Q: What does rev-vdW-DF2 give for MoO2(acac)2 adsorbed on Mo(321) precovered with 9.0 NH per nm² (1.67 nm² cell, acac: acetylacetonate) (remark: the layer rearranges into a higher form than its reference, and a lower one may exist; the search may have missed a lower arrangement of the layer)?
A: The d$_{min}$(Mo_ads-Mo_surf) is 2.65 Å, the minimum adsorbate–surface C–Mo distance is 2.40 Å, the minimum adsorbate–surface O–Mo distance is 2.02 Å, the longest C–C bond in the adsorbed species is 1.52 Å, the maximum Mo-O bond length within the adsorbate is 2.13 Å and the maximum C-O bond length within the adsorbate is 1.41 Å.

Task: estimate the LAK on r2SCAN geometries result for an In atom (bonded to 5 O; 3.07 Å from the defect) at interstitial H (charge -1; as a hydroxyl; nearest metals Ga at 2.5 Å, In at 2.7 Å, Ga at 2.7 Å, Ga at 2.9 Å and Ga at 2.9 Å) in amorphous ternary oxide containing indium and gallium in a mole ratio of 1 to 5 (remark: such values missed their lab check, which had only other elements; a learned potential made the glass; metals trap two of the electrons, and in HSE06 such forms are almost never as stable as charge +1; the sign means little, as η is near 1).
Answer: C_Q(¹¹⁵In) 238 MHz

Q: What does ωB97M-V//r2SCAN+rVV10 give for OH adsorbed on AlN(10-10), with one OH on each top Al and one H on each top N (coverage 1.08 per nm², intact) (remark: not checked against measurements; the surface is metastable, as it has a lower form; at best metastable, as a reacted form is lower in r2SCAN+rVV10; a bond of the surface opens)?
A: The E$_{ad}$ (negative values indicate attraction to the surface) is -0.41 eV.

Task: estimate the r2SCAN+rVV10 result for the reaction Si-N + HBr → Si-Br + H-N of one molecule with one Si-N bond in non-crystalline Si$_4$O$_5$N$_2$ (at one 1.62 Å bond picked for a low transition state, with the attacked Si bonded to 4 N, and the leaving N to 2 Si at an angle of 142° to the bond, at the transition state) (remark: a learned potential made the glass; the highest of 2 saddles; the attacked bond doesn't fully break).
Answer: partial-Hessian imaginary frequency (remaining host atoms fixed) 39 cm-1, r(Si_attacked–N_leaving) 1.63 Å, distance of the molecule's bromine atom from the attacked silicon atom 3.73 Å, interatomic distance between the reacting molecule's Br and the migrating H 1.44 Å and internuclear distance r from the migrating H to the leaving-group N 2.44 Å

Q: What does ωB97M-V/SMD//B3LYP-D4 give for the aqueous cleavage of the Si-Ge bond of SiF3-Ge(SiH3)3 (a cluster model of SiGe) by F⁻ (3 further explicit waters, etchant at 1 mol/L, associative path) (remark: this method missed its lab check)?
A: The electronic energy of the fourth intermediate relative to the separated reactants (with the bond broken and a new group on the center) is -94.5 kJ/mol, the E(TS5) − E(separated reactants), H transfer is -81.3 kJ/mol and the relative electronic energy of the product complex (separated reactants set to zero) is -178.9 kJ/mol.

Task: estimate the rev-vdW-DF2 result for the reaction Ti(N(CH3)2)2Cl2* → Ti(N(CH3)2)2Cl* + Cl* on Al-terminated Al3Ti(110) precovered with 2.9 CH3CH(CH2)CH3 per nm² (1.4 nm² cell) (remark: the barrier may be too high, as the path starts above the reactants' lowest state; the layer rearranges into a higher form than its reference, and a lower one may exist; the search may have missed a lower arrangement of the layer).
Answer: transition-state Ti–Cl bond length for the bond being broken 3.02 Å, imaginary frequency of the transition state (magnitude, rigid slab) 80 cm-1 and ZPE correction to the forward barrier -0.08 eV

Q: What does LAK on r2SCAN geometries give for an O atom (bonded to 2 Ga and 1 Zn at 1.84 to 2.01 Å) (the higher in coupling of 2 such) in amorphous Ga-Zn oxide (Ga:Zn = 1:1) (defect-free, quenched sample 8) (remark: such values missed their lab check; a learned potential made the glass)?
A: The ¹⁷O quadrupole coupling constant (C_Q) is 4.37 MHz.

Task: estimate the PBEsol ΔSCF on r2SCAN geometries result for Be on Zr's site in monoclinic ZrO2 (P21/c) (charge 0, atom: Be with 3 O at 1.54 to 1.61 Å and 1 Zr at 2.79 Å, part of the defect) (remark: such values missed their lab check, which had only other elements; metastable, as the same atoms form a lower defect).
Answer: Be 1s XPS chemical shift vs. Be on the Zr site (q = -2) 0.75 eV

Q: What does DD-PBE0 on HSE06 geometries give for the vacancy-W pair ($\mathrm{V_{Ga}}$–$\mathrm{W_{In}}$) in indium gallium zinc oxide (InGaZnO$_4$) (P2/m) (Ga and Zn ordered in rows, charge -1, spin 1/2, on the In site with 6 O at a mean 2.19 Å, about C1 symmetry, nucleus: In with 6 O at 2.13 to 2.31 Å, 3.34 Å from the atom with the most spin) (remark: sensitive to the k-mesh)?
A: The C$_Q$(¹¹⁵In) is 249 MHz and the Voronoi spin population of the atom is 0.015 electrons.

Q: What does rev-vdW-DF2 give for the reaction CHCCHCHCO* → CHCCHCHC* + O* on Ir(100) (remark: not checked against measurements)?
A: The reaction energy at infinite separation of the adsorbed species is 0.11 eV.

Q: What does optB88-vdW//rev-vdW-DF2 give for the surface step Si$_2$H$_6$* + F* → SiH$_3$SiH$_2$* + HF* on an Rh(111) slab carrying 9.9 preadsorbed F atoms per nm² (1.01 nm² cell) (remark: not checked against measurements; it may split as it lands; an adsorbed state may be short-lived)?
A: The reaction energy at infinite separation of the adsorbed species is -1.88 eV.

Q: What does r²SCAN give for one additional N atom incorporated in an amorphous Ta$_{50}$N$_{32}$O$_{18}$ matrix (in one cell, at the most stable site, with nearby atoms Ta 2.12, Ta 2.16, Ta 2.17, Ta 2.23, Ta 2.35 Å away, without zero-point energy) (remark: not checked against measurements; a most stable site has a host atom moved to another place, and a lower one may have been missed; a learned potential made the glass)?
A: The solution energy per atom at the energetically most favourable site, relative to N$_2$(g) is -2.27 eV.